Simulation summary

| crystal | functional | metal–substrate distance [angstrom] |
|---|---|---|
| B-type pentoxide-type Ta2O5(110) covered by Ta(110) | r2SCAN+rVV10 | 1.23 |
| orthorhombic perovskite-type LaScO3(100) covered by Cr(110) | r2SCAN+rVV10 | 1.41 |